First-principles data

Calculations on near-interfacial V_O in an amorphous Al$_{2}$O$_{3}$/SiO$_{2}$ bilayer, both layers amorphous (d = 0.6 Å from interface 1 into a-Al$_{2}$O$_{3}$, first shell 1 Al / 1 Si) with HISS (remark: one site in one model; a metastable level in HSE06; the same calculation in HSE06 missed its lab check) yield a thermodynamic charge-state transition energy (+1/0) measured from the valence band top of amorphous Al$_{2}$O$_{3}$ of 2.73 eV.